Simulation summary

crystal  space group  system  method  QTAIM atomic charge of Sn in the ground state [e]  defect-induced change in the Bader charge on tin [e]
α-SnO  P4/nmm  missing oxygen atom (v_O), charge +2, atom: Sn with 3 O at 2.12 to 2.18 Å, 2.4 Å from the defect  DFT (r2SCAN)  1.26  -0.06